| Crystal | System | Functional | Remark | Result |
|---|---|---|---|---|
| polar o-phase (Pca21) Hf0.5Zr0.5O2 (011) film with 4 layers of metal ions and vacuum on both sides | polar axis c, Hf and Zr in alternate planes, with 3 H2O taken up on each face and 1 × (H⁺ taken off on the positive face and H⁺ added on the negative face) per 37 Å² cell | HSE06 on r²SCAN+rVV10 geometries | not checked against measurements; some molecules are loosely bound and turn easily; sensitive to the arrangement of H; the k-mesh can miss a band edge | electron affinity (from the bulk band edge, polarization's negative face) 1.63 eV |
| polar o-phase (Pca21) HfO2 (011) film with 8 layers of metal ions and vacuum on both sides | polar axis c, with 1 × (3 O replaced by 2 N) on each face per 37 Å² cell | one-shot HSE06 on r²SCAN+rVV10 orbitals and geometries | not checked against measurements; the k-mesh can miss a band edge | electron affinity (from the bulk band edge, polarization's positive face) 0.98 eV; electron affinity (from the bulk band edge, polarization's negative face) 1.67 eV |
| free-standing 7-cation-layer film of hexagonal P-3m1 La2O3 with (11-20) faces | indexed on a 3.9 × 3.9 × 6.1 Å cell, bare | one-shot HSE06 on r²SCAN+rVV10 orbitals and geometries | not checked against measurements; the k-mesh can miss a band edge | electron affinity (from the bulk band edge, mean of both faces) -0.33 eV |
| unsupported 5-cation-layer slab model of the (111) surface of cubic fluorite CeO2 (Fm-3m) | in-plane lattice relaxed, with areas as cut, bare | one-shot HSE06 on r²SCAN+rVV10 orbitals and geometries | not checked against measurements; one-shot gaps come out too wide in this compound; the k-mesh can miss a band edge | electron affinity (mean of both faces) 2.82 eV; theoretical band gap (counting any surface states) 4.5 eV |
| isolated (110)-oriented ZnO slab with 10 cation planes, cut from the F-43m zinc blende structure | indexed on a 4.5 × 4.5 × 4.5 Å cell, 2×2 cell, with 3 H2O taken up on each face per 58 Å² cell | one-shot HSE06 on r²SCAN+rVV10 orbitals and geometries | not checked against measurements; sensitive to the arrangement of H; the k-mesh can miss a band edge | electron affinity (from the bulk band edge, mean of both faces) 3.40 eV |
| polar o-phase (Pca21) ZrO2 (101) film with 8 layers of metal ions and vacuum on both sides | polar axis c, with 1 × (O replaced by NH) on each face per 37 Å² cell | one-shot HSE06 on r²SCAN+rVV10 orbitals and geometries | not checked against measurements; it may have no barrier to the lower form; sensitive to the arrangement of H; only metastable; the k-mesh can miss a band edge | electron affinity (from the bulk band edge, polarization's negative face) 2.13 eV |